According to RPBE, Mn at the Σ19 (331)[1-10] symmetric tilt grain boundary in fcc Cu (one solute atom per 1.11 nm²) (remark: the same calculation in r2SCAN missed its lab check) has a solute binding energy at the most stable site relative to a substitutional site in bulk Cu, negative if bound of -0.15 eV.